First-principles data

## GaN, defect pair of iron replacing gallium and oxygen replacing nitrogen, charge 0, spin 2, about Cs symmetry, nucleus: Ga with 4 N at 1.92 to 1.96 Å, 3.09 Å from the atom with the most spin, mean of 2 alike
HSE06 results
remark: the isotropic part lacks core polarization
isotropic ⁶⁹Ga hyperfine coupling a: 8.09 MHz
axial ⁶⁹Ga hyperfine coupling b (A∥ = a + 2b): 0.71 MHz